Calculated properties

[PBEsol] TiNb2MoN4 (Pmm2) (remark: without LO-TO splitting): highest zone-center phonon = 673 cm-1
[rigid-ion Morse (force field)] Cu2ZnSnO4 (C2/m): lowest optical phonon at the zone centre (negative if imaginary) = -43.46 cm⁻¹
[LAK] TaSi3Ge4 (Pm) (remark: doubtful: it includes the strain energy of another functional's geometry): formation energy = 0.39 eV/atom
[MACE-MPA-0 (machine-learned potential)] WIr3 (Pm-3m): lowest optical phonon at the zone centre (negative if imaginary) = 106.1 cm⁻¹
[r²SCAN] ZnTa2Se6 (P42/mnm): density of states within about 0.4 eV of the Fermi level = 0.262 states/eV per atom
[r²SCAN] kiddcreekite (Cu6SnWS8): volume = 19.7 Å³/atom
[PBEsol] Ti4InMgC2 (P-6m2): lowest optical phonon at the zone centre (negative if imaginary) = 63.50 cm⁻¹, resistivity from phonons at 300 K (in the basal plane) = 13.52 μΩ cm, resistivity from phonons at 300 K (along c) = 116.4 μΩ cm, electron-phonon coupling constant λ = 0.186, electrons' mean free path at 300 K = 9.811 nm
[r²SCAN+D3(BJ)] SbN9 (R-3), 6 GPa: change in volume = -15.88 %
[MACE-MPA-0 (machine-learned potential)] Ta2WNi (P4/mmm) (remark: without LO-TO splitting): highest zone-center phonon = 158 cm-1
[PBEsol] MgBeGe2As4 (I-4), with the lattice vectors of MgBeSn2As4 (remark: without LO-TO splitting): highest zone-center phonon = 406 cm-1
[r²SCAN] KAgZnS2 (P2/c): electron effective mass = 0.38 m_e
[PET-MAD-S 1.6 (machine-learned potential)] SnGe3Te4 (R3m): highest zone-centre vibration of the computed cell = 143.0 cm⁻¹, energy of mixing from GeTe and SnTe in the R3m structure = 16.75 meV/atom
[BLYP] NaLiMg2B2N4 (C222): formation energy = -1.02 eV/atom
[PBEsol] Ba3GeO (Imma): lowest optical phonon at the zone centre (negative if imaginary) = 14.81 cm⁻¹
[PET-OMat-S (machine-learned potential)] cubic BaFeO3 (Pm-3m), (111) in-plane biaxial strain of +1.2%: energy relative to the unstrained cell = 2.979 meV/atom, mean in-plane stress, positive in tension = 2.965 GPa
[r²SCAN+rVV10] Bi4Al3GaO12 (P-1): electron effective mass = 0.48 m_e
[LDA] Mg2AuCu (Fm-3m): bulk modulus = 96 GPa
[r²SCAN] In5Al2As4P3 (R3m): formation energy = -0.44 eV/atom
[r²SCAN] CrGa2Se4 (P-3m1): magnetic moment = 0.55 μB/atom
[HSE06+D3(BJ)] ScBi3Se4Cl4 (Cm): volume = 27.4 Å³/atom
[HSE06+D3(BJ)] Nb2AgCl12 (P-1): formation energy = -1.16 eV/atom
[HSE06] Y2Ni2Te (P-6m2), (0001) in-plane biaxial strain of -1%: lowest optical phonon at the zone centre (negative if imaginary) = -48.34 cm⁻¹
[PBEsol] BaSrAsSbO6 (Cm): volume = 13.7 Å³/atom
[HSE06+D3(BJ)] Cu2TiCl6 (R3) (remark: doubtful): electron effective mass = 3.20 m_e